Computed values

Y2Sc2GeBiTe2 (P2/m) by BEEF-vdW => mean atomic volume 27.8 Å^3/atom
Co5Al (P-62m), (10-10) surface, 14.9 Å film by PBEsol => work function φ 4.57 eV
4H-Ag (P63/mmc), Cr substituting for Ag (site 2 of 2), 1 in 36 by GAM => mean density of states in a window of roughly ±0.4 eV centred on E$_F$ 0.283 states/eV per atom, electron spin polarization in an energy window around E$_F$ 3.51 %, total spin moment m$_s$ of the cell 4.729 μ_B, maximum site-projected spin moment 3.945 μ_B
monoclinic VPt$_2$S$_4$Te$_2$ (C2/m), isolated sheet, 1-layer slab by HISS (remark: doubtful) => mean density of states in a window of roughly ±0.2 eV centred on E$_F$ 0.155 states/eV per atom, electron spin polarization in an energy window around E$_F$ 80.77 %, maximum site-projected spin moment 1.610 μ_B
orthorhombic BaPdNiO$_4$ (Imma), Ba-site Sr, substitution level 1/4 by WC => theoretical gap between the highest occupied and lowest unoccupied levels 0.024 eV
tetragonal MgLaPdSi$_2$ (I$\bar{4}$m2), (100)-oriented surface, film thickness 10.4 Å by HSE06 => mean density of states in a window of roughly ±0.2 eV centred on E$_F$ 0.302 states/eV per atom
monoclinic Hf$_2$N$_2$O (C2/m) by HSE06@PBE => theoretical max. energy gap near E$_F$ 3.217 eV, theoretical gap between the highest occupied and lowest unoccupied levels 3.217 eV
triclinic La$_6$CN$_2$ (P$\bar{1}$), (110)-oriented surface, film thickness 9.2 Å by PBEsol => theoretical E$_{gap}$ 0.00 eV
monoclinic MgCu$_2$SiSe$_3$Te (Cm), (010)-oriented surface, film thickness 12.2 Å by PBEsol => theoretical minimum direct band gap 1.534 eV
O6 Ru1 Sc1 Sr2 (R-3) by PBEsol+DMFT (remark: not the ground state) => largest long-lived d-shell local moment in the paramagnetic state 2.350 μ_B, largest unscreened (instantaneous) d-shell local moment 2.664 μ_B
orthorhombic Nb$_5$Cr (Cmmm), Nb-site Zr (site 2 of 3), dopant: Zr, 5% by r2SCAN => lattice constant a 4.736 Å, b 13.38 Å, lattice parameter c 3.243 Å, mean dopant-site bond length (CN = 14) 3.054 Å, volumetric strain based on volume per atom 1.023 %
hexagonal ZrPdSi (P$\bar{6}$2m) by r2SCAN => mean atomic volume 16.5 Å^3/atom
FePt3Ga (C2/c), (100) surface, 8.7 Å film by HISS => mean density of states in a window of roughly ±0.2 eV centred on E$_F$ 0.347 states/eV per atom, electron spin polarization in an energy window around E$_F$ -6.56 %, maximum site-projected spin moment 3.606 μ_B
tetragonal Ag$_4$SnSe$_5$ (I4/m), (001)-oriented surface, film thickness 8.2 Å by HISS => mean density of states in a window of roughly ±0.2 eV centred on E$_F$ 0.472 states/eV per atom
CdHgGeSiP4 (I-4) by MACE-MPA-0+D3(BJ) (machine-learned potential) => elastic-constant Debye temperature T$_D$ 271.6 K
YFe$_4$Sn$_6$, slab cut parallel to the (001) plane, film thickness ~9 Å, plane indexed on the ordered lattice, Si replacing the outermost Sn atoms by r2SCAN => theoretical E$_{gap}$ 0.00 eV
Cu3Sn (I4/mmm), neutral Cu vacancy (site 1 of 2), 32-atom cell by SOGGA => mean density of states in a window of roughly ±0.4 eV centred on E$_F$ 0.270 states/eV per atom
monoclinic La$_2$AgP$_2$O (C2/m), (110)-oriented surface, film thickness 12.1 Å by LDA => ionisation energy 3.35 eV
trigonal MgPbSnS$_3$ (P3m1), (11$\bar{2}$0)-oriented surface, film thickness 9.9 Å by HSE06 => E$_{vac}$ − E$_{CBM}$ 3.37 eV
monoclinic Ca$_2$Y$_3$S$_6$ (C2/m), neutral Ca-on-Y antisite defect (site 1 of 2), 33 atoms/cell by HISS => mean density of states in a window of roughly ±0.4 eV centred on E$_F$ 0.173 states/eV per atom
orthorhombic Ba$_3$ZrTi$_2$O$_9$ (Amm2), O-site F (next to 1 Ti), substitution level 1/18 by r2SCAN => lattice constant a 12.10 Å, b 5.831 Å, lattice parameter c 5.845 Å, d$_{avg}$ (doped site to nearest atom) 2.219 Å, volumetric strain based on volume per atom -0.337 %
rhombohedral Cs$_4$RbCuSb$_2$ (R$\bar{3}$m) by r2SCAN => effective mass of electrons 0.23 m_0
CuSn2S4 (I41/amd), Cd substituting for Cu, 1 in 4 by PBEsol => mean density of states in a window of roughly ±0.4 eV centred on E$_F$ 0.413 states/eV per atom
tetragonal CrPd$_{14}$Ga (P4/mmm), neutral Cr-on-Pd antisite defect (site 2 of 5), 32 atoms/cell by r²SCAN+rVV10 (remark: doubtful) => total spin moment m$_s$ of the cell 9.082 μ_B
trigonal Ag$_4$Cu$_3$Al (P3m1), Al-site Cd, substitution level 1/4 by r2SCAN => lattice constant a 2.821 Å, lattice parameter c 17.66 Å, mean dopant-site bond length (CN = 12) 2.851 Å, volumetric strain based on volume per atom 1.149 %
monoclinic Ti$_2$Mo$_3$S$_{10}$ (Cm), isolated sheet, 1-layer slab by HSE06+D3(BJ) (remark: doubtful: the gap is so narrow that the bands may be crossed or inverted) => theoretical E$_{gap}$ 0.10 eV
trigonal Mn$_2$ZnO$_6$ (P$\bar{3}$1m), (10$\bar{1}$1)-oriented surface, film thickness 11.9 Å by vdW-DF-cx => work function φ 6.38 eV
hexagonal TaW$_2$MoN$_4$ (P$\bar{6}$m2), N-site O (next to 3 Mo and 3 W), substitution level 1/16 by r2SCAN => ΔE$_{sub}$ -0.74 eV
trigonal Ca$_3$YAl$_8$ (P3m1), Al-site Sn (site 3 of 4), substitution level 1/24 by HSE06 => mean density of states in a window of roughly ±0.4 eV centred on E$_F$ 0.440 states/eV per atom
hexagonal UCuGe (P$\bar{6}$m2), (11$\bar{2}$0)-oriented surface, film thickness 4.1 Å by PBEsol => work function φ 4.28 eV
tetragonal SrCrF$_4$ (I4/mcm) by DD-r²SCANH => theoretical max. energy gap near E$_F$ 7.070 eV, theoretical gap between the highest occupied and lowest unoccupied levels 7.070 eV, maximum site-projected spin moment 3.335 μ_B
monoclinic MnOF$_2$ (P2$_1$/c), (010)-oriented surface, film thickness 4.9 Å by r2SCAN => E$_{surf}$ 0.39 J m-2